Computed values

| formula | symmetry | system | method | remark | result | experimental value |
|---|---|---|---|---|---|---|
| CdInPd<sub>3</sub>Si | R3m | - | PET-OMat-S (machine-learned potential) | - | mean atomic volume 17 A^3/atom | - |
| BAl3PSb3 | R3m | - | DFT (LDA) | - | ΔE<sub>f</sub> 0.2 eV per atom | - |
| AgBiSF2 | Cmcm | - | DFT-HSE06 | - | calculated lowest direct band-gap energy E<sub>dir</sub> 3.698 eV | - |
| RuPt | Pm-3m | in the unit cell of RuAl | GW (G₀W₀@PBEsol) | - | calculated band gap E<sub>g</sub> 0.0 eV | - |
| Hf<sub>4</sub>NbMoC<sub>6</sub> | C2/m | - | HISS | - | density of states N(E) averaged over approximately E<sub>F</sub> ± 0.4 eV 0.193 states/eV per atom | - |
| Rb2SeI6 | Fm-3m | - | DFT-PBEsol | without LO-TO splitting | top zone-centre optical mode 188 cm⁻¹ | - |
| ordered Cd<sub>0.25</sub>Hg<sub>0.25</sub>Zn<sub>0.5</sub>S | P-42m | - | vdW-DF-cx | doubtful: the differences between the cells may be largely numerical noise or rounding; without LO-TO splitting | top zone-centre optical mode 304 cm⁻¹ | - |
| V<sub>2</sub>Ru<sub>3</sub>Zn | P4/mmm | uniaxial [001] strain of -2.4% | DFT-PBEsol | without LO-TO splitting | top zone-centre optical mode 288 cm⁻¹ | - |
| TiMoP | Pmmn | - | MS-B86bl | doubtful: it includes the strain energy of another functional's geometry | ΔE<sub>f</sub> -0.7 eV per atom | - |
| SbNbO<sub>4</sub> | Cmc2<sub>1</sub> | +0.8% (001) biaxial strain | HSEsol | - | calculated lowest direct band-gap energy E<sub>dir</sub> 3.528 eV | unstrained SbNbO4 (Pna21): band gap = 3.1 eV (powder) |
| ordered Hf<sub>0.5</sub>Ti<sub>1.5</sub>Zr<sub>2</sub>N | Fmmm | - | PET-MAD-S 1.6 (machine-learned potential) | - | mean atomic volume 17 A^3/atom | - |
| CaGe<sub>4</sub>O<sub>9</sub> | C2 | - | DFT (LDA) | - | CBM effective mass 0.36 m0 | - |
| α-quartz SiO<sub>2</sub> | P3<sub>2</sub>21 | - | DFT-r2SCAN | - | cell length a 4.925 Å; lattice constant c 5.423 Å; mass per unit volume 2.627 g/cm^3; mean NN distance 1.612 Å; mean interatomic distance between silicon and its 4 nearest neighbouring atoms 1.615 Å | a = 4.9, c = 5.4 Å (quartz, single crystal), density = 2.65 g/cm³ (β-quartz (low-temperature form, trigonal), 293 K) |
| ordered In<sub>0.6</sub>Al<sub>0.4</sub>Sb<sub>0.4</sub>As<sub>0.6</sub> | R3m | uniaxial [1-100] strain of -1% | PET-MAD-S 1.6 (machine-learned potential) | without LO-TO splitting | top zone-centre optical mode 358 cm⁻¹ | - |
| BaAgGa | P4/nmm | - | SOGGA | - | mean atomic volume 27 A^3/atom | - |
| Zn<sub>4</sub>OS<sub>3</sub> | P-43m | - | DFT (LDA) | doubtful: it includes the strain energy of another functional's geometry | ΔE<sub>f</sub> -1.0 eV per atom | - |